First-principles data

LaPdZn11 (P-1), In substituting for Zn (next to 1 Pd and 9 Zn), 1 in 22 by DFT-r2SCAN -> density of states within about 0.4 eV of the Fermi energy 0.301 states/eV per atom
tetragonal Au4In2SnSb (I4/mmm, tetragonal), tin-site lead, 1 in 4 by HSE12 -> density of states within about 0.4 eV of the Fermi energy 0.335 states/eV per atom
La2Ru3CoGa4 (P-4m2), neutral La interstitial, 30-atom cell by r2SCAN+rVV10 -> density of states within about 0.4 eV of the Fermi energy 0.553 states/eV per atom, spin polarization P close to the Fermi level -8.51 %, total spin magnetic moment of the cell 3.315 Bohr magnetons, largest on-site spin moment 1.586 Bohr magnetons
half-Heusler HoPdBi by DFT-r2SCAN -> density of states within about 0.4 eV of the Fermi energy 1.643 states/eV per atom, spin polarization P close to the Fermi level -77.34 %, largest on-site spin moment 3.577 Bohr magnetons
orthorhombic Ni2SnSb (Pmmn, orthorhombic) by r2SCAN+SOC -> density of states within about 0.4 eV of the Fermi energy 0.472 states/eV per atom
rhombohedral CoPtNiSi3 (R3m, rhombohedral), neutral platinum on the nickel site, 24-atom cell by DFT-r2SCAN -> density of states within about 0.4 eV of the Fermi energy 0.452 states/eV per atom
tetragonal ordered Fe3Ge0.5Si0.5 (P4/mmm, tetragonal) by DFT-r2SCAN -> density of states within about 0.4 eV of the Fermi energy 0.526 states/eV per atom, spin polarization P close to the Fermi level -11.30 %, largest on-site spin moment 2.551 Bohr magnetons
rhombohedral CrTaC2 (R-3m, rhombohedral) by DFT-r2SCAN -> density of states within about 0.4 eV of the Fermi energy 0.336 states/eV per atom, spin polarization P close to the Fermi level 28.92 %, largest on-site spin moment 2.352 Bohr magnetons
Sr3Ti2RuO9 (Cmmm), V substituting for Ti, 1 in 4 by DFT-PBEsol -> density of states within about 0.4 eV of the Fermi energy 0.234 states/eV per atom, spin polarization P close to the Fermi level -6.64 %, total spin magnetic moment of the cell 0.998 Bohr magnetons, largest on-site spin moment 0.315 Bohr magnetons
monoclinic Ag5Te2Se (C2/c, monoclinic) by r2SCAN+D3(BJ)-ATM -> density of states within about 0.4 eV of the Fermi energy 0.353 states/eV per atom
trigonal Nb2CSe2 (P-3m1, trigonal), carbon-site nitrogen, 11.1% N by DFT-r2SCAN (remark: doubtful: the cells may differ in a second way, such as a distortion that only some of them made, so their differences needn't come from the stated change) -> density of states within about 0.4 eV of the Fermi energy 0.239 states/eV per atom
hexagonal LaYPd4Al2 (P-6m2, hexagonal) by WC -> density of states within about 0.4 eV of the Fermi energy 0.550 states/eV per atom
monoclinic La4PtSeS2 (P2/m, monoclinic) by AM05 -> density of states within about 0.4 eV of the Fermi energy 0.675 states/eV per atom
MnCo2Ge (Fm-3m), Mo substituting for Ge, 1 in 8 by BEEF-vdW -> density of states within about 0.4 eV of the Fermi energy 0.388 states/eV per atom, spin polarization P close to the Fermi level 54.19 %, total spin magnetic moment of the cell 42 Bohr magnetons, largest on-site spin moment 3.183 Bohr magnetons
Ni5GaAs (P4/mmm) by HLE17 -> density of states within about 0.4 eV of the Fermi energy 0.343 states/eV per atom
Sc4C2F3, sheet by r2SCAN+D3(BJ)-ATM -> density of states within about 0.4 eV of the Fermi energy 0.283 states/eV per atom
cubic LiRhGa2 (Fm-3m, cubic) by mBEEF -> density of states within about 0.4 eV of the Fermi energy 0.368 states/eV per atom
alpha-Ta5Si3 (I4/mcm), Sn substituting for Ta (11-fold site), 10% Sn by DFT-HSE06 -> density of states within about 0.4 eV of the Fermi energy 0.307 states/eV per atom
rhombohedral Y4Zn3Al (R-3m, rhombohedral) by TM -> density of states within about 0.4 eV of the Fermi energy 0.760 states/eV per atom
NbCo4Ag (F-43m), neutral H interstitial, 24-atom cell by DFT (LDA) -> density of states within about 0.4 eV of the Fermi energy 1.355 states/eV per atom, spin polarization P close to the Fermi level -40.68 %, total spin magnetic moment of the cell 10.08 Bohr magnetons, largest on-site spin moment 0.880 Bohr magnetons
tetragonal Ir (I4/mmm, tetragonal) by TM -> density of states within about 0.4 eV of the Fermi energy 0.967 states/eV per atom
cubic TaNb6In (Pm-3, cubic), neutral niobium on the tantalum site, 32-atom cell by DFT-PBEsol -> density of states within about 0.4 eV of the Fermi energy 0.955 states/eV per atom
V9Zn2Si16 (P1), far pair by DFT-PBEsol -> density of states within about 0.4 eV of the Fermi energy 0.457 states/eV per atom
tetragonal ScHf3Ir12 (P4/mmm, tetragonal), neutral hafnium-site vacancy (site 2 of 2), 32-atom cell by r2SCAN+D3(BJ)-ATM -> density of states within about 0.4 eV of the Fermi energy 0.790 states/eV per atom
monoclinic Hf2Pt3Se5Te5 (Cm, monoclinic), selenium-site arsenic (site 1 of 5), 1 in 10 by rVV10 (remark: doubtful: it relaxed to a cell whose proportions differ from the given one's by over 8%) -> density of states within about 0.4 eV of the Fermi energy 0.245 states/eV per atom
monoclinic GaAlNAs (Cm, monoclinic), neutral aluminum on the arsenic site (next to 1 Al and 3 Ga), 36-atom cell by DFT-r2SCAN -> density of states within about 0.4 eV of the Fermi energy 0.124 states/eV per atom
trigonal Y3Ir2NiAl3 (P31m, trigonal) by vdW-DF-cx -> density of states within about 0.4 eV of the Fermi energy 0.630 states/eV per atom
HfTiNi8 (P4/m) by vdW-DF3-opt2 -> density of states within about 0.4 eV of the Fermi energy 1.175 states/eV per atom
orthorhombic Fe6PtNi5 (Cmmm, orthorhombic), neutral iron-site vacancy (next to 4 Fe, 7 Ni and 1 Pt), 36-atom cell by DFT-PBEsol -> density of states within about 0.4 eV of the Fermi energy 0.895 states/eV per atom, spin polarization P close to the Fermi level -30.33 %, total spin magnetic moment of the cell 55.23 Bohr magnetons, largest on-site spin moment 2.820 Bohr magnetons
3R-TaSe2 (R3m, rhombohedral) by optB88-vdW -> density of states within about 0.4 eV of the Fermi energy 0.660 states/eV per atom
Cr3N (P312), neutral He interstitial, 24-atom cell by rev-vdW-DF2 -> density of states within about 0.4 eV of the Fermi energy 0.856 states/eV per atom
triclinic Hf3Sn2Se5Te5 (P1, triclinic), neutral hafnium-site vacancy (site 3 of 3), 30-atom cell by vdW-DF3-opt2 (remark: doubtful: the cell, or its vacuum, may be too small for this result) -> density of states within about 0.4 eV of the Fermi energy 0.353 states/eV per atom